r2SCAN run on magnesium manganese oxide Mg9MnO10 (#65) finished: volume per atom = 9.5 A^3/atom
r2SCAN+rVV10 run on lanthanum copper telluride LaCuTe2 (#166) finished: net magnetic moment μ = 0.00 Bohr magnetons per atom